{"formula": "Al(CH3)3F* → Al(CH3)3* + F* on the Al-terminated Al3Ta(110) surface", "xc": "harmonic transition-state theory on rev-vdW-DF2", "remark": "this method missed its lab check on barriers; only an estimate, as no saddle converged", "log10 of the forward rate coefficient in s⁻¹ at 200 °C": 5.7, "log10 of the forward rate coefficient in s⁻¹ at 300 °C": 6.9, "log10 of the forward rate coefficient in s⁻¹ at 400 °C": 7.8, "log10 of the reverse reaction rate per site in s⁻¹ at unit coverages and 300 °C": 8.2}